rev-vdW-DF2 predicts that Al(CH3)2F on Al-terminated NiAl(100) (remark: some starts fell apart, so it may be short-lived) has a shortest adsorbate-surface Al-Al bond length of 2.68 Å, a shortest adsorbate-to-substrate F–Al bond distance of 1.80 Å, an Al–C bond length in the adsorbate of 1.97 Å and an Al–F bond length in the adsorbate of 1.92 Å.

rev-vdW-DF2 gives AlH2F on Al-terminated Ni2Al3(10-11) a shortest adsorbate-surface Al-Al bond length of 2.53 Å, a shortest adsorbate-to-substrate F–Al bond distance of 1.87 Å, a shortest adsorbate-to-substrate H–Al bond distance of 1.74 Å, an Al–F bond length in the adsorbate of 1.88 Å and a longest Al–H bond in the adsorbed species of 1.82 Å.